Simulation summary

Ir(cyclo[C(CHCH3)CHCHCHCH])(cod) adsorbed on Ir(211), cod: 1,5-cyclooctadiene by optB88-vdW//rev-vdW-DF2 (remark: the same calculation in rev-vdW-DF2 missed its lab check) -> formation energy relative to Ir(s), CH4(g) and H2(g) 10.98 eV
Σ21 (541)[-111] symmetric tilt grain boundary in bcc Ta by PBEsol + Landauer transport (remark: the same calculation in r2SCAN missed its lab check) -> RA 0.544 fΩ m², 1 − T̄ (T̄ = mean electron transmission probability) 49.0 %, Landauer conductance per unit area 0.8999 ×10¹⁵ S/m²
GaN [P63mc], Sn on N's site at the prismatic stacking fault on (11-20), with a shift of 1/2[1-101], charge -1 by PBEsol on r2SCAN geometries (remark: not checked against measurements) -> ΔE_seg (site adjacent to the fault plane, nearest position, negative = segregation favored) -1.379 eV
O/Ru(10-15) adlayer system with atomic O, 1.35 nm² cell by rev-vdW-DF2 (remark: the surface itself rearranges; lies above a mixture of thinner and denser layers in rev-vdW-DF2) -> ΔEf per adsorbate at 20.7 nm^-2 vs. O2(g), mean -1.79 eV
short-circuited Pd/PbTiO3/Pd heterostructure (tetragonal P4mm film, all layers (001)-oriented), 17 cation planes thick, ending in TiO2, fcc Pd strained to fit the film, abrupt single-domain model by spin-polarized r2SCAN+rVV10 on geometries relaxed without spin (remark: the same calculation in r2SCAN+rVV10 missed its lab check; carriers spilled into the film in r2SCAN+rVV10, so barriers and fields reflect a pinned band edge, not the interface; includes any change in the interface's bonding) -> ΔφBn on switching P from pointing toward the electrode to pointing away from it 1.18 eV
β′-ZnAg by LAK (remark: not checked against measurements) -> Sharvin conductance per unit area through the (001) plane 0.908 ×10¹⁵ S/m², Sharvin conductance per unit area through the (110) plane 0.890 ×10¹⁵ S/m², Sharvin conductance per unit area through the (111) plane 0.945 ×10¹⁵ S/m², orientation-averaged ballistic conductance per unit area 0.913 ×10¹⁵ S/m²
sapphire (Al2O3), substitutional Cd on the Al site, in its lowest form at each charge by HSE (remark: not checked against measurements) -> relaxation volume in charge state 0 11.0 Å^3
Si dangling bond with two N and one O back bonds near the Si(001)/Si4O5N2 interface, 1.9 Å into the amorphous Si4O5N2 from interface 1 by HISS (remark: one site in one model; the same calculation in HSE06 missed its lab check) -> spacing of the (q/q−1) and (q+1/q) charge transition levels, U_eff = ε(q/q−1) − ε(q+1/q), at q = 0 0.69 eV
gaseous Rh(SiH3)(CO), name: carbonyl(silyl)rhodium by CCSD(T)//ωB97X-D3(BJ) (remark: not checked against measurements) -> ionisation energy (vertical) 8.31 eV, AIE 7.89 eV, EA_v 0.75 eV, electron affinity E(optimized neutral) − E(optimized anion) 1.38 eV, vertical detachment energy of the anion 2.90 eV
the gas-phase ligand exchange MoOCl3 + SiH3N(CH3)2 → MoO(N(CH3)2)Cl2 + SiH3Cl by transition-state theory with Eckart tunneling on PW6B95-D3(BJ)//ωB97X-D3(BJ) (remark: not checked against measurements; overstated, as the saddle lies below the reactants) -> decadic logarithm of the reaction rate constant in cm³ per molecule per second at 100 °C in the high-pressure limit -13.0, decadic logarithm of the reaction rate constant in cm³ per molecule per second at 200 °C in the high-pressure limit -13.6, decadic logarithm of the reaction rate constant in cm³ per molecule per second at 300 °C in the high-pressure limit -14.0, decadic logarithm of the reaction rate constant in cm³ per molecule per second at 400 °C in the high-pressure limit -14.3
gas-phase bond fission of IrOF3 yielding IrF3 + O by r2SCAN-D4//ωB97X-D3(BJ) (remark: not checked against measurements) -> 0 K bond dissociation energy 4.43 eV
aqueous cleavage of the Si-O bond of Si(OSiH3)2(CH3)-OSiH3 (a cluster model of a low-k organosilicate) by H2O2 (keeping its O-O bond), 3 further explicit waters, etchant at 1 mol/L, associative path by ωB97M-V/SMD//B3LYP-D4 (remark: this method missed its lab check; the change with temperature is unreliable) -> maximum Gibbs energy rise from the reactants or any minimum to a later transition state at 80 °C 123.7 kJ/mol, log10 of the per-bond transition state theory rate in s⁻¹ at 80 °C in 1 M etchant -5.4
the gas-phase protolysis CuI + HCOOH → Cu(HCOO) + HI by ωB97X-D3(BJ) -> length of the newly formed Cu–O bond in the first product 2.08 Å, MBO of the newly formed Cu–O bond in product 1 0.78, Hirshfeld charge q(Cu) in the first product 0.48 e, distance between the newly bonded H and I atoms in the second product 1.61 Å, MBO(H–I) for the new bond in the second product 0.99
SiC [P63mc], Zr on Si's site at the double Shockley stacking fault (6,2) on (0001), 4H polytype, Zhdanov numbers counted towards the Si face, charge 0 by r2SCAN (VASP) (remark: not checked against measurements) -> segregation energy E_seg from a cubic site in the bulk to the site nearest the stacking-fault plane (negative values indicate attraction) 0.218 eV, E_seg at the lowest-energy site near the fault (referenced to the cubic site in the bulk, negative means bound) 0.211 eV
non-crystalline InGaZnO4 formed by cooling at 270 kelvin per picosecond, In atom (bonded to 5 O; 3.35 Å from the defect) (the lower in coupling of 2 such) at an O vacancy holding one H (charge +1; as H on metal; the missing O was bonded to 1 In and 3 Zn; nearest metals Zn at 1.9 Å, Zn at 2.3 Å, In at 2.6 Å, Zn at 2.9 Å and Ga at 3.2 Å) by HSE06 on r2SCAN geometries (remark: such values missed their lab check, which had only other elements; a learned potential made the glass; includes a lasting rearrangement of the glass) -> indium-115 quadrupolar coupling C_Q -165 MHz
aqueous reaction Si(OH)3(CH=CH2) + HF → CH2(=CH2) + SiF(OH)3, undissociated molecules at 1 mol/L in pure water, no explicit solvent by r2SCAN-D4/SMD//B3LYP-D4 (remark: checked against only a few measurements; the continuum hydrates HF too weakly) -> Gibbs free energy change for the reaction at 25 °C -142.1 kJ/mol